Calculated properties

B5PAs2Sb2 (space group Imm2, no. 44) by mBEEF → volume 15 Å³ per atom
Ga3AlPBi3 (space group Pmm2, no. 25) by MACE-MPA-0 (machine-learned potential) → bulk modulus 47 GPa
Sc4TiTe3 (space group Pm-3m, no. 221) by r2SCAN+SOC → density of states within about 0.2 eV of the Fermi level 1.043 states/eV per atom, largest orbital moment on one atom, in size 0.040 μB
VMoCl6 (space group R-3, no. 148) by PBEsol → density of states within about 0.2 eV of the Fermi level 0.615 states/eV per atom, spin polarisation near the Fermi level 99.90 %, largest spin moment on one atom 2.066 μB
Pr2Fe2O3Se2 (space group I4/mmm, no. 139) by PBEsol+DMFT → largest lasting moment of a d shell in the paramagnet 3.745 μB, largest instantaneous moment of a d shell 3.783 μB
NiPt (space group Amm2), +1% uniaxial strain along [001] by PBEsol+DMFT → computed band gap 0.0 eV [experiment: unstrained Pt0.5Ni0.5 (alloy, disordered fcc, Fm-3m): band gap 0 eV (a metal, no gap)]
α-mercury(II) sulfide, at a pressure of 2 GPa by DD-r2SCANH → computed band gap 2.1 eV [experiment: HgS (cinnabar (alpha), P3121) at ambient pressure: band gap 2.1 eV (direct)]
Rb2PbSn2Se4 (space group C2/m, no. 12) by HSE06 → mean distance from the Pb site to its 6 nearest neighbours 3.106 Å
ZnHg4S4Se (space group P1) by PET-OMat-S (machine-learned potential) → shear modulus (Hill average) 18.41 GPa, Young's modulus (Hill average) 49.21 GPa, Poisson's ratio (Hill average) 0.336, longitudinal speed of sound in a polycrystal 3.308 km/s, transverse speed of sound in a polycrystal 1.643 km/s, elastic Debye temperature 184.9 K
Y5O7 (space group C2/m, no. 12) by r2SCAN+D3(BJ) → density of states within about 0.4 eV of the Fermi level 0.123 states/eV per atom
TiTe3 (space group P4/mmm), +2% biaxial strain in the (110) plane by BLYP → net moment 0.5 μB per atom
MnFe2PdCo2 (space group P4mm, no. 99) by LDA → net moment 2.1 μB per atom
ordered AgAlS1.5Te0.5 (space group C2, no. 5) by PBEsol+D3(BJ) → mean electron mass 0.19 electron masses
ordered Sc2Si1.5Ge0.5O7 (space group R-3m, no. 166) by evGW@r2SCAN → computed band gap 7.2 eV
Ba3Zn2Sn4 (space group C2/m, no. 12), +2% biaxial (001) strain at constant perpendicular cell length by HSE06 → density of states within about 0.2 eV of the Fermi level 0.171 states/eV per atom, energy relative to the unstrained cell 7.459 meV/atom, mean in-plane stress, positive in tension 1.754 GPa
Ta6Mo (space group I4/mmm, no. 139), (110) biaxial strain, ε = -4.5% by EAM (force field) → energy relative to the unstrained cell 81.40 meV/atom, mean in-plane stress, positive in tension -17.77 GPa